At the mBEEF level, Sn incorporated on the Ga sublattice (site 2 of 3) in Ga4 La2 Mg1 Zn3 (C222) (1 in 12) shows an electronic density of states near the Fermi level (within about 0.4 eV) of 0.315 states/eV per atom. At the HSE level, neutral Ba on the La site in Ba1 La1 Pd2 Sb2 (P-3m1) (24-atom cell) (remark: doubtful) shows an electronic density of states near the Fermi level (within about 0.4 eV) of 0.300 states/eV per atom. According to r2SCAN+D3(BJ), a neutral Te self-interstitial in Hf4 Se7 Te1 (P3m1) (36-atom cell) has an electronic density of states near the Fermi level (within about 0.4 eV) of 0.135 states/eV per atom. According to r²SCAN, Au4 Cu1 In1 Sn6 (R3) has an electronic density of states near the Fermi level (within about 0.4 eV) of 0.372 states/eV per atom. According to r2SCAN+D3(BJ), a neutral F vacancy (site 3 of 6) in AuSb2F12 (P-1) (30-atom cell) (remark: doubtful: a missing or small moment may come from starting with too little spin, or none) has an electronic density of states near the Fermi level (within about 0.4 eV) of 0.192 states/eV per atom. According to MS-PBEl, Mo1 Ta2 Ti6 (P-3) has an electronic density of states near the Fermi level (within about 0.4 eV) of 1.101 states/eV per atom. At the BEEF-vdW level, CoGa2 (P4/mmm) shows an electronic density of states near the Fermi level (within about 0.4 eV) of 0.552 states/eV per atom. According to GGA-PBEsol, a neutral vacancy on the Sc sublattice in Ge1 Mg2 Sc1 (P4/mmm) (32-atom cell) has an electronic density of states near the Fermi level (within about 0.4 eV) of 0.342 states/eV per atom. At the HSE level, Co incorporated on the Ni sublattice in Mn1 Ni1 Sn1 (F-43m) (1 in 8) shows an electronic density of states near the Fermi level (within about 0.4 eV) of 0.392 states/eV per atom, a DOS spin polarization near E_F of -14.94 %, a M_tot per cell of 32.85 Bohr magnetons and a maximum spin magnetic moment on a single atom of 4.139 Bohr magnetons. According to r2SCAN+rVV10+SOC, Al4 Cu1 Ru3 (Pmmm) has an electronic density of states near the Fermi level (within about 0.4 eV) of 0.281 states/eV per atom. According to r²SCAN, Al1 Fe8 Nb2 Ta1 (P3m1) has an electronic density of states near the Fermi level (within about 0.4 eV) of 0.763 states/eV per atom, a DOS spin polarization near E_F of 19.76 % and a maximum spin magnetic moment on a single atom of 2.498 Bohr magnetons. At the GGA-PBEsol level, neutral Mg on the Pd site (site 2 of 3) in Ca2 Mg1 Pd4 Sb3 (P-4m2) (30-atom cell) shows an electronic density of states near the Fermi level (within about 0.4 eV) of 0.404 states/eV per atom. At the HSE12s level, a neutral vacancy on the Rh sublattice (site 2 of 4) in Ca1 Rh8 Sr3 (Cm) (36-atom cell) (remark: doubtful: the average over energy may be far from the value at the Fermi level itself, and can even change the other way) shows an electronic density of states near the Fermi level (within about 0.4 eV) of 0.537 states/eV per atom. According to r²SCAN, Ba1 In2 P2 Sr1 (Imma) has an electronic density of states near the Fermi level (within about 0.4 eV) of 0.254 states/eV per atom, a shear modulus (VRH average) of 21.60 GPa, a modulus of elasticity (Hill average) of 53.71 GPa, an ω_max(Γ) of the simulation cell of 330.5 cm^-1, an energy of mixing ΔE_mix (reference states: SrInP and BaInP, both in space group P4/nmm) of 13.69 meV/atom and a Poisson's ratio from the Hill-averaged bulk and shear moduli of 0.243. At the r²SCAN level, neutral N at an interstitial site in La5 Pb3 S1 (P6_3/mcm) (36-atom cell) shows an electronic density of states near the Fermi level (within about 0.4 eV) of 0.548 states/eV per atom. According to v2-sregTM, In2 Ir2 Sr1 (Fmmm) has an electronic density of states near the Fermi level (within about 0.4 eV) of 0.505 states/eV per atom. At the r²SCAN level, Hf1 Ni2 Rh1 (P4/mmm) shows an electronic density of states near the Fermi level (within about 0.4 eV) of 0.535 states/eV per atom, a DOS spin polarization near E_F of -49.23 % and a maximum spin magnetic moment on a single atom of 0.348 Bohr magnetons. According to HSE, Ru3 V2 (I4/mmm) has an electronic density of states near the Fermi level (within about 0.4 eV) of 0.469 states/eV per atom. At the r2SCAN+rVV10 level, N4 Nb2 Ta1 V1 (P-6m2) shows an electronic density of states near the Fermi level (within about 0.4 eV) of 0.138 states/eV per atom. At the GGA-PBEsol level, a neutral vacancy on the Sb sublattice in Ir2 Sb1 Y5 (Fmmm) (32-atom cell) shows an electronic density of states near the Fermi level (within about 0.4 eV) of 0.876 states/eV per atom. According to GGA-PBEsol, Ba6 N1 Na16 (Im-3m) has an electronic density of states near the Fermi level (within about 0.4 eV) of 0.808 states/eV per atom. At the r2SCAN+SOC level, Mn1 Nb6 Rh1 (Pm-3) shows an electronic density of states near the Fermi level (within about 0.4 eV) of 0.843 states/eV per atom. At the HSE level, Br incorporated on the Se sublattice (3-fold site) in La1 Se8 Zr4 (R-3m) (1 in 16) shows an electronic density of states near the Fermi level (within about 0.4 eV) of 0.371 states/eV per atom. At the MS1 level, As incorporated on the Cr sublattice in C15 NbCr2 (Fd-3m) (1 in 16) shows an electronic density of states near the Fermi level (within about 0.4 eV) of 0.888 states/eV per atom.